{"compound": "amorphous HfSiO4", "system": "P_{Hf} defect", "method": "HSE06", "remark": "this method failed its lab check; a learned potential made the glass", "SD of the (+1/0) level above E_V over sites [eV]": 0.41, "SD of the (0/-1) level above E_V over sites [eV]": 0.53, "SD of the (+1/-1) level above E_V over sites [eV]": 0.40}
{"compound": "amorphous Ta15.7Si8Ti7.1O69.3", "method": "r2SCAN with HSE06's shift", "remark": "a learned potential made the glass", "calculated E_Tauc [eV]": 4.419, "refractive index at 633 nm": 1.996}